Simulation summary

Compound  System  Theory  Remark  Shortest bond from adsorbate Cu to surface Al [Å]  Shortest bond from adsorbate O to surface Al [Å]  Longest C-C bond length within the adsorbate [Å]  Cu-O bond length within the adsorbate [Å]  Longest C-O bond length within the adsorbate [Å]
Cu(acac)2 adsorbed on Al-terminated θ-CuAl2(001) precovered with 15.9 Al per nm²  1.83 nm² cell, acac: acetylacetonate  rev-vdW-DF2  a bond is so stretched that an adsorbate may be little more than its pieces; an adsorbed state may be short-lived; it may split as it lands  2.42  1.80  1.51  2.02  1.31